DFT results

Q: What does DFT-PBE give for Sr2Ag5Zn5 [P6mm] (+0.5% biaxial strain in the (0001) plane)?
A: The cell volume per atom is 20.9 Å³/atom.